Calculated properties

r²SCAN+U predicts that GeVO4 (space group I4_1md) has a largest site-resolved magnetic moment of 0.82 μ_B, a J_s of 0.00 T and an energy of the lowest non-ferromagnetic order relative to the ferromagnetic state of -2 meV per magnetic atom. r2SCAN gives tantalum molybdenum oxide (Ta2Mo2O11) (space group R-3m) a bulk modulus K of 47 GPa.